First-principles data

[DFT (r2SCAN)] P at the Ir(111)/β-Si₃N₄(0001) coincidence interface, one solute atom per 1.60 nm², matched at 25:3 surface cells, rotated by 30°, Si3N4 strained by 3.2% and 3.2% (remark: not checked against measurements; an idealized interface, with no sites tried inside the Si3N4; the fracture surfaces are metastable; includes a transfer of charge that parted faces wouldn't have): solute segregation energy to the free Si₃N₄ fracture surface relative to a substitutional site in bulk Ir (negative if bound) = -1.42 eV
[DFT (r2SCAN)] Mg at the coincidence interface of Ir(111) with N-terminated TiN(111), one solute atom per 1.02 nm², matched at 16:13 surface cells, rotated by 13.9°, TiN strained by 0.8% and 0.8% (remark: not checked against measurements; an idealized interface, with no sites tried inside the TiN): surface segregation energy E_seg^surf relative to substitution in bulk Ir, solute on the Ir fracture surface (negative if bound) = -2.24 eV